First-principles data

| formula | symmetry | theory | result |
|---|---|---|---|
| La5Ag2Al | I4/mcm, no. 140 | DFT (r2SCAN) | average partial charge on lanthanum by Bader partitioning 0.92 e; average partial charge on silver by Bader partitioning -1.43 e; average partial charge on aluminum by Bader partitioning -1.74 e |
| Mg4RhPt | C2/m, no. 12 | DFT (r2SCAN) | stiffness matrix element C11 83.6 GPa; stiffness matrix element C12 65.0 GPa; stiffness matrix element C13 36.5 GPa; stiffness matrix element C22 119 GPa; stiffness matrix element C23 64.9 GPa; stiffness matrix element C33 174 GPa |
| CoPt2Cu | P4/mmm, no. 123 | hybrid DFT (HSE06) | computed energy gap 0.00 eV |
| Ti3Fe3N | Fd-3m, no. 227 | DFT (r2SCAN) | mean Bader atomic volume of titanium 10.1 Å³; mean Bader atomic volume of iron 14.8 Å³; mean Bader atomic volume of nitrogen 11.4 Å³ |